Simulation summary

When Te2Se in P1 is calculated with r2SCAN+rVV10, the net magnetic moment μ is 0.00 μB/atom.